DFT results

Compound & Symmetry & Case & Method & Surface energy [J/m²] \\
\hline
silver iron indium telluride AgFe2InTe4 & #121 & (112) face & r2SCAN+rVV10 & 0.44 \\
tetragonal indium(II) telluride(100) surface & #140 & - & r²SCAN & 0.16 \\
Hf3Mn2Ga6 & Pmmn & (102) surface & r²SCAN & 1.60 \\
Mn-Rh compound Mn2Rh & #63 & (001) face & r²SCAN & 1.97 \\
Ni(N2H5)2(SO4)2 & P-1 & (110) surface & r2SCAN+rVV10 & 0.50 \\
InBi2Se4I(001) surface & #12 & - & r2SCAN+rVV10 & 0.29 \\
Hf-Mn compound HfMn3 & #156 & (10-11) face & r²SCAN & 2.11 \\
yttrium aluminum carbide Y5Al3C4 & #127 & (210) face & r²SCAN & 1.51 \\
FePd6Bi & Fm-3m & (111) surface & r²SCAN & 1.24 \\
Rh-Pt compound Rh7Pt & #225 & (100) face & r²SCAN & 2.56 \\
magnesium zinc phosphide Mg2ZnP2 & #156 & (10-11) face & r2SCAN+rVV10 & 0.73 \\
barium cobalt phosphide BaCo5P3 & #63 & (001) face & r²SCAN & 1.29 \\
sodium aluminum sulfide NaAlS2 & #122 & (110) face & r2SCAN+rVV10 & 0.70 \\
platinum indium silicide Pt7InSi2 & #139 & (116) face & r²SCAN & 1.59 \\
wurtzite BP & P63mc & (11-20) surface & r²SCAN & 1.73 \\
SmPt2Si2 & P4/nmm & (101) surface & r²SCAN & 1.49 \\
Li-Fe-Ni compound LiFe3Ni12 & #123 & (112) face & r²SCAN & 2.37 \\
V-Mn-Al compound V2Mn4Al3 & #164 & (01-11) face & r²SCAN & 1.97 \\
silver magnesium tin telluride Ag2MgSnTe4 & #121 & (101) face & r2SCAN+rVV10 & 0.41 \\
BeAg2SiS4(010) surface & #7 & - & r²SCAN & 0.27 \\
Ta-Ir-Zn compound TaIr2Zn & #139 & (213) face & r²SCAN & 2.62 \\
silver zinc tin telluride Ag2ZnSnTe4 & #82 & (110) face & r2SCAN+rVV10 & 0.51 \\
lanthanum titanium nitride La2TiN3 & #15 & (021) face & r²SCAN & 1.07 \\
Zr-Cr-Mn compound ZrCrMn & #6 & (10-2) face & r²SCAN & 2.02 \\